Calculations on Be on Ga's site next to O on N's site in wurtzite GaN (P63mc) (charge 0, atom: Ga with 3 N at 1.92 to 1.94 Å and 1 O at 1.95 Å, 2.0 Å from the defect) with PBEsol ΔSCF on r2SCAN geometries (remark: such values missed their lab check, which had only other elements) yield an EB(Ga 2p) − EB(Ga 2p, perfect crystal) of 0.34 eV.